Crystal; Space group; System; Functional; Remark; Result
RhNaSSe; R3m; -; HSE06; -; calculated band gap 1.8 eV
Zn₂MgSbS₄; I4̄2m; -; HSE06; -; calculated band gap 0.0 eV
Rh₂Cu; I4/mmm; -; PBEsol+SOC; -; electronic DOS in a window of about ±0.2 eV centered on the Fermi energy 1.431 states/eV per atom
Al₃Ru; C2/c; -; PBEsol; -; electronic DOS in a window of about ±0.2 eV centered on the Fermi energy 0.696 states/eV per atom
CoFe₂B₂; P2/m; -; r2SCAN; -; "electronic DOS in a window of about ±0.4 eV centered on the Fermi energy 0.579 states/eV per atom; spin polarization near the Fermi level -47.37 %; maximum zone-centre phonon frequency ω_max of the modelled cell 814.9 cm^-1; largest atomic spin magnetic moment 2.464 μB"
MgHf₂N; Cmcm; -; r2SCAN; -; electronic DOS in a window of about ±0.2 eV centered on the Fermi energy 0.473 states/eV per atom
GaAlN2; R3m; +2% biaxial strain in the (0001) plane; PBEsol; -; calculated band gap 2.4 eV
zinc-blende Si₀.₅Ge₀.₅; F4̄3m; biaxially strained by +1.5% in the (111) plane, cell otherwise fixed; WC; -; "strain energy per atom 6.036 meV per atom; average in-plane stress (tensile positive) 2.923 GPa"
SnHf₂SSe₅; P3m1; under uniaxial strain of +1.6% in the [112̄0] direction; vdW-DF2; -; volume per atom 28 Å3/atom
AlMn₂V; I4/mmm; -; r2SCAN; doubtful; "cell parameter a 4.283 Å; c lattice constant 6.053 Å; mass per unit volume 5.618 g/cm3; mean nearest-neighbour distance 2.622 Å; mean separation ⟨d⟩ between aluminum and its 8 closest neighbors 2.622 Å"
ordered TiS₀.₅Se₁.₅; Pm; -; r2SCAN+D3(BJ); -; ΔHf -1.4 eV atom⁻¹
LiZrRuSb; F-43m; -; PET-OMAD-S (machine-learned potential); -; "arithmetic mean of the Voigt and Reuss shear moduli 62.36 GPa; E_VRH 162.2 GPa; single-crystal elastic constant C11 189.7 GPa; single-crystal elastic constant C12 108.9 GPa; single-crystal elastic constant C44 83.40 GPa; Poisson's ratio (Hill) 0.301"